According to PBEsol ΔSCF on r²SCAN geometries, a complex of Y substituting for Hf and C substituting for O in HfZrO4 (space group Pc) (polar orthorhombic phase, Hf and Zr in alternate (001) planes, charge +1, on the O site with 2 Zr at 2.04 to 2.16 Å and 1 Hf at 2.13 Å, atom: Y with 7 O at 2.15 to 3.00 Å, part of the defect) (remark: such values missed their lab check, which had only other elements) has an Y 3d BE shift referenced to the yttrium-on-hafnium defect with charge -1 of 0.54 eV.
According to GGA-PBEsol, an isolated Sn adatom on Nb(110) (remark: the same calculation in r2SCAN+rVV10 missed its lab check on metal adatoms) has an adsorption energy relative to the free atom (negative = bound) of -4.279 eV.